Computed values

the strontium bismuth arsenide Sr3BiAs in P2_1/c, monoclinic was studied in r2SCAN shifted to the HSE06 gap + SOC, where its calculated absorption onset relative to the band gap equals 0.30 eV, its threshold energy for direct absorption of 10 per micrometer equals 1.51 eV, its linear absorption coefficient (direct transitions, 589 nm) equals 22 per μm and its ideal PCE at 0.5 μm absorber thickness (direct transitions only) equals 20.0 %. the silver plutonium fluoride AgPuF5 in C2/c, monoclinic was studied in r2SCAN+U, where its magnetisation μ0M equals 0.46 T.